Simulation summary

TiW [P4/nmm, tetragonal]; DFT (r2SCAN); electrons per atom (filled shells, Ti 3d): 2.9; band centre from the Fermi level (filled shells, Ti 3d): -1.40 eV; electrons per atom (filled shells, W 5d): 5.1; band centre from the Fermi level (filled shells, W 5d): -2.22 eV
Y4Pt5Cu [C2/m, monoclinic]; DFT (r2SCAN); electrons per atom (filled shells, Y 4d): 2.0; band centre from the Fermi level (filled shells, Y 4d): -2.92 eV; electrons per atom (filled shells, Pt 5d): 9.1; band centre from the Fermi level (filled shells, Pt 5d): -3.38 eV; electrons per atom (filled shells, Cu 3d): 9.7; band centre from the Fermi level (filled shells, Cu 3d): -2.77 eV
Sr2ZnPtO6 [R-3, rhombohedral]; DFT (r2SCAN); electrons per atom (filled shells, Zn 3d): 9.9; band centre from the Fermi level (filled shells, Zn 3d): -4.87 eV; electrons per atom (filled shells, Pt 5d): 7.1; band centre from the Fermi level (filled shells, Pt 5d): -5.18 eV; electrons per atom (filled shells, O 2p): 5.1; band centre from the Fermi level (filled shells, O 2p): -2.58 eV
Ba2B2O5 [P-1, triclinic]; DFT (r2SCAN); electrons per atom (filled shells, Ba 5p): 5.9; band centre from the valence band top (filled shells, Ba 5p): -10.46 eV; electrons per atom (filled shells, B 2p): 1.1; band centre from the valence band top (filled shells, B 2p): -4.08 eV; electrons per atom (filled shells, O 2p): 5.1; band centre from the valence band top (filled shells, O 2p): -2.28 eV